Simulation summary

formula  case  functional  remark  result
Sn-doped polar orthorhombic HfO2 (Pca2₁) with Sn on 6.25% of cation sites  clamped to the polar phase's (001) plane at +2% biaxial strain, in its own lowest orientation, one quasi-random Hf30Sn2O64 cell  HSE06 on r²SCAN+rVV10 geometries  not checked against measurements  calculated Eg (counting any defect levels) 5.64 eV
cation-codoped polar orthorhombic HfO2 containing La (6.25% of cation sites) and Ta (6.25% of cation sites)  (001) film at +2% biaxial strain, one quasi-random Hf28La2Ta2O64 cell, uniform polarization reversal with oxygen crossing the cation planes, through Pbcm  HSE06 on r²SCAN+rVV10 geometries  -  calculated Eg (at the transition state) 5.04 eV
HfO2 in the polar orthorhombic Pca2_1 structure with Sr replacing 3.12% of the cations and O vacancies on 1.56% (compensating) and 3.12% (uncompensated) of the O sites  stress-free, one quasi-random Hf31SrO61 cell, uniform polarization reversal with the polar and spacer layers swapping roles  HSE06 on r²SCAN+rVV10 geometries  -  calculated Eg (at the transition state) 2.21 eV
monoclinic HfO2 (P21/c) alloyed with La and P at 9.38% and 9.38% of the metal sites, respectively  stress-free, one quasi-random Hf26La3P3O64 cell  HSE06 on r²SCAN+rVV10 geometries  not checked against measurements  calculated Eg (counting any defect levels) 5.59 eV
anatase-phase TiO2 in which 1 Y and 1 Sb replace Ti atoms in a cell of 16 formula units  lowest arrangement found, stress-free, space group C2  HSE06 on r²SCAN+rVV10 geometries  not checked against measurements  calculated Eg 3.73 eV
lanthanum-doped HfO2 in the polar Pca2_1 phase, La on 6.25% of cation sites with compensating V_O on 1.56% of O sites  (111) film at -2% biaxial strain, one quasi-random Hf30La2O63 cell, uniform polarization reversal with oxygen crossing the cation planes, through Pbcm  HSE06 on r²SCAN+rVV10 geometries  -  calculated Eg (at the transition state) 4.91 eV
AlN in the wurtzite structure with 12.5% Mg and 12.5% Hf cation substitution in the form of all-dopant cation columns along the c direction  stress-free, Al36Mg6Hf6N48 cell, lowest unconstrained path found for polarization reversal in 48 formula units  HSE06 on r²SCAN+rVV10 geometries  -  calculated Eg (at the transition state) 4.37 eV
cation-codoped polar orthorhombic ZrO2 containing Mg (6.25% of cation sites) and Nb (12.5% of cation sites)  stress-free, one quasi-random Zr26Nb4Mg2O64 cell, uniform polarization reversal through the tetragonal structure  HSE06 on r²SCAN+rVV10 geometries  -  calculated Eg (at the transition state) 4.62 eV
Hf0.5Zr0.5O2 + 12.5 at.% La (cation basis), orthorhombic Pbca, antipolar, with 3.12% of O sites empty to balance the dopant charge  clamped to the polar phase's (001) plane at -2% biaxial strain, in its own lowest orientation, one quasi-random Hf14Zr14La4O62 cell  r²SCAN+rVV10  not checked against measurements  calculated Eg (counting any defect levels) 4.26 eV
aluminum-doped ZrO2 in the polar Pca2_1 phase, Al on 12.5% of cation sites with compensating V_O on 3.12% of O sites  (001) film at -2% biaxial strain, one quasi-random Zr28Al4O62 cell  HSE06 on r²SCAN+rVV10 geometries  not checked against measurements; the polar phase is strongly distorted  calculated Eg (counting any defect levels) 5.22 eV
N-substituted o-Hf0.5Zr0.5O2 (Pca2₁, polar) with N on 3.12% of anion sites and compensating vacancies on 1.56% of O sites  (111) film at +2% biaxial strain, one quasi-random Hf16Zr16O61N2 cell  HSE06 on r²SCAN+rVV10 geometries  not checked against measurements  calculated Eg (counting any defect levels) 4.63 eV
monolayer HfOCl2 in the NbOI2 structure  relaxed from a polar start  HSE06 on r²SCAN+rVV10 geometries  not checked against measurements; it has no polar well; another form is lower than the polar one  calculated Eg 4.08 eV
polar orthorhombic Hf0.5Zr0.5O2 (S.G. 29, Pca21), 1.56% O site vacancies, uncompensated  (111) film at 0% biaxial strain, one quasi-random Hf16Zr16O63 cell, uniform polarization reversal with oxygen crossing the cation planes, through Pbcm  HSE06 on r²SCAN+rVV10 geometries  -  calculated Eg (at the transition state) 2.78 eV
perovskite-type LaLuO3  (110) film at -2% biaxial strain, space group Pnma  DD-PBE0 on r²SCAN+rVV10 geometries  not checked against measurements; 4f levels left out  calculated Eg 6.93 eV
layered hexagonal phase of AlN containing magnesium at 16.7% and titanium at 16.7% of the cation sites, constrained to stay flat  clamped to the wurtzite phase's (0001) plane at +3% biaxial strain, one quasi-random Al32Mg8Ti8N48 cell  HSE06 on r²SCAN+rVV10 geometries  this method missed its lab check  calculated Eg (counting any defect levels) 1.51 eV
Cd-doped wurtzite ZnO with Cd on 8.33% of cation sites  (0001) film at -1% biaxial strain, one quasi-random Zn44Cd4O48 cell, lowest unconstrained path found for polarization reversal in 48 formula units  HSE06 on r²SCAN+rVV10 geometries  -  calculated Eg (at the transition state) 2.32 eV
6-layer WSe2 with the layer registry AbA/BcB/CaC/BcB/AbA/BcB  sites lettered from the bottom, anions in capitals  HSE06 on r²SCAN+rVV10 geometries  not checked against measurements  calculated Eg 1.61 eV
P21/c-phase HfO2 with 3.12% of the cation sites taken by La and 1.56% of the anion sites taken by H  stress-free, one quasi-random Hf31LaO63H cell  HSE06 on r²SCAN+rVV10 geometries  not checked against measurements  calculated Eg (counting any defect levels) 5.72 eV
rocksalt MgO with 2 B_Mg and 2 N_O per 16 f.u.  lowest arrangement found, stress-free, space group Cc  HSE06 on r²SCAN+rVV10 geometries  not checked against measurements; the rock-salt cell is probably only metastable  calculated Eg 5.60 eV
layered hexagonal phase of ZnO containing sodium at 16.7% and indium at 16.7% of the cation sites, constrained to stay flat  stress-free, one quasi-random Zn32Na8In8O48 cell  LDA  the same calculation in HSE06 missed its lab check  calculated Eg (counting any defect levels) 0.31 eV
monoclinic ZrO2 (P21/c) alloyed with La and V at 3.12% and 3.12% of the metal sites, respectively  stress-free, one quasi-random Zr30LaVO64 cell  r²SCAN+rVV10  not checked against measurements  calculated Eg (counting any defect levels) 2.12 eV
Li/V co-doped zinc-blende AlN (12.5% Li and 12.5% V, as fractions of cation sites)  stress-free, one quasi-random Al36Li6V6N48 cell  r²SCAN+rVV10  the same calculation in HSE06 missed its lab check  calculated Eg (counting any defect levels) 0.20 eV
antipolar orthorhombic (Pbca) HfO2 with La on 6.25% of the cation sites and P on 6.25% of the cation sites  stress-free, one quasi-random Hf28La2P2O64 cell  LDA  not checked against measurements  calculated Eg (counting any defect levels) 3.76 eV
layered hexagonal phase of AlN containing calcium at 8.33% and titanium at 8.33% of the cation sites, constrained to stay flat  clamped to the wurtzite phase's (0001) plane at -1% biaxial strain, one quasi-random Al40Ca4Ti4N48 cell  HSE06 on r²SCAN+rVV10 geometries  this method missed its lab check  calculated Eg (counting any defect levels) 2.18 eV
wurtzite GaN with Lu on 33.3% of the cation sites  (0001) film at 0% biaxial strain, one quasi-random Ga32Lu16N48 cell, uniform polarization reversal through the layered hexagonal structure  HSE06 on r²SCAN+rVV10 geometries  -  calculated Eg (at the transition state) 2.71 eV
zb-GaN:Cr with Cr on 16.7% of cation sites  stress-free, one quasi-random Ga40Cr8N48 cell  r²SCAN+rVV10  the same calculation in HSE06 missed its lab check; a structure has almost no gap, so the k-mesh may be too coarse  calculated Eg (counting any defect levels) 0.10 eV
layered hexagonal (held flat) ZnO with Be on 25% of the cation sites  clamped to the wurtzite phase's (0001) plane at +2% biaxial strain, one quasi-random Zn36Be12O48 cell  HSE06 on r²SCAN+rVV10 geometries  this method missed its lab check  calculated Eg (counting any defect levels) 3.52 eV
AbC AcB-stacked antiparallel bilayer PbCl2 of CdI2 type  sites lettered from the bottom, anions in capitals  optB86b-vdW  not checked against measurements  calculated Eg 3.00 eV
perovskite BaTiO3/BaZrO3 (001) superlattice  3 and 1 cation planes in turn, stress-free, space group Pmc21  DD-PBE0 on r²SCAN+rVV10 geometries  not checked against measurements  calculated Eg 4.19 eV
cation-anion co-doped HfO2 (Gd on 6.25% of metal sites, F on 3.12% of anion sites) in the antipolar orthorhombic Pbca phase  stress-free, one quasi-random Hf30Gd2O62F2 cell  LDA  not checked against measurements; 4f levels left out  calculated Eg (counting any defect levels) 4.24 eV
Ruddlesden-Popper Sr5Ti4O13 with 2 K_Sr + 2 Ta_Ti in a supercell of 2 formula units  lowest arrangement found, stress-free, space group C2  HSE06 on r²SCAN+rVV10 geometries  not checked against measurements  calculated Eg 3.56 eV
yttrium- and hydrogen-doped tetragonal HfO2 (space group P42/nmc) with Y on 6.25% of the cation sites and H on 3.12% of the anion sites  stress-free, one quasi-random Hf30Y2O62H2 cell  HSE06 on r²SCAN+rVV10 geometries  not checked against measurements  calculated Eg (counting any defect levels) 5.91 eV